Q: What does PBEsol give for In3AlPAs3 (space group Pmm2) (at 2 GPa)?
A: The mean atomic volume is 25.2 A^3/atom.

Task: estimate the PET-OMAD-S (machine-learned potential) result for AsGa2Ti6 (space group No. 189).
Answer: mean atomic volume 16.0 A^3/atom

Task: estimate the PBEsol result for GaPdSrZn (space group No. 160).
Answer: mean atomic volume 22.2 A^3/atom

Q: What does r2SCAN give for CoMnNiPt (space group No. 47)?
A: The mean atomic volume is 12.9 A^3/atom.

Q: What does MS-B86bl give for N3Y2Zr (space group No. 164) (pressurized to 8 GPa)?
A: The mean atomic volume is 13.2 A^3/atom.

Task: estimate the HSE06+D3(BJ) result for ZnThBr6 (space group C2/m).
Answer: mean atomic volume 30.7 A^3/atom

Q: What does SevenNet-l3i5 (machine-learned potential) give for BeTe (space group P42/mnm) (+2% uniaxial strain along [110])?
A: The mean atomic volume is 24.0 A^3/atom.

Task: estimate the r2SCAN result for Al4As3P (space group No. 25).
Answer: mean atomic volume 22.2 A^3/atom